First-principles data

With PBE, we obtain for a neutral Si vacancy (site 1 of 9) in GeSi9 (Cm) (30-atom cell) a mean outward displacement of first-shell atoms from the defect site of -0.585 Å and a maximum host-atom displacement of 2.113 Å.
With PBE, we obtain for a neutral vacancy on the silicon sublattice (V_Si) (next to 4 Si) in SnSi3 (P-4m2) (32-atom cell) a mean outward displacement of first-shell atoms from the defect site of -0.364 Å and a maximum host-atom displacement of 0.428 Å.
With PBEsol, we obtain for a neutral vacancy on the nitrogen sublattice (V_N) (site 6 of 6) in AlGaIn4N6 (P3m1) (36-atom cell) a mean outward displacement of first-shell atoms from the defect site of -0.097 Å and a maximum host-atom displacement of 0.149 Å.
Calculations on a neutral Se vacancy (next to 1 Hf, 3 Se and 3 Zr) in HfZrSe4 (R-3m) (24-atom cell) with r2SCAN yield a mean outward displacement of first-shell atoms from the defect site of -0.200 Å and a maximum host-atom displacement of 0.682 Å.
Calculations on a neutral zirconium antisite on the tantalum site (Zr_Ta) in TaZrC2 (R-3m) (28-atom cell) with PBE yield a mean outward displacement of first-shell atoms from the defect site of 0.049 Å and a maximum host-atom displacement of 0.050 Å.
With PBE, we obtain for a neutral vacancy on the tin sublattice (V_Sn) (site 2 of 2) in Sn8AuPd (C2) (30-atom cell) a mean outward displacement of first-shell atoms from the defect site of 0.023 Å and a maximum host-atom displacement of 0.198 Å.
Calculations on a neutral selenium antisite on the tellurium site (Se_Te) (site 3 of 3) in Cd6SSe2Te3 (P3m1) (36-atom cell) with PBEsol yield a mean outward displacement of first-shell atoms from the defect site of -0.131 Å and a maximum host-atom displacement of 0.137 Å.
Calculations on a neutral vacancy on the carbon sublattice (V_C) in GeSiC2 (P-4m2) (32-atom cell) with PBE yield a mean outward displacement of first-shell atoms from the defect site of -0.039 Å and a maximum host-atom displacement of 0.130 Å.
With PBE, we obtain for a neutral vacancy on the cadmium sublattice (V_Cd) in zinc-blende CdTe (F-43m) (32-atom cell) a mean outward displacement of first-shell atoms from the defect site of -0.236 Å and a maximum host-atom displacement of 0.236 Å.
Calculations on a neutral vacancy on the zirconium sublattice (V_Zr) (site 2 of 3) in AlZr6SiC4 (P-6m2) (36-atom cell) with PBEsol yield a mean outward displacement of first-shell atoms from the defect site of 0.166 Å and a maximum host-atom displacement of 0.736 Å.
Calculations on a neutral vacancy on the tantalum sublattice (V_Ta) in WTaC (P3m1) (27-atom cell) with PBE yield a mean outward displacement of first-shell atoms from the defect site of 0.014 Å and a maximum host-atom displacement of 0.069 Å.
Calculations on a neutral vacancy on the germanium sublattice (V_Ge) (site 2 of 3) in Ge3Si11 (Cm) (56-atom cell) with r2SCAN yield a mean outward displacement of first-shell atoms from the defect site of -0.301 Å and a maximum host-atom displacement of 0.439 Å.